DFT results

PBE+U gives MoNiBa2O6 (Fm-3m, No. 225) (same cell size and shape as Sr2NiMoO6) a net moment of 0.20 μB per atom.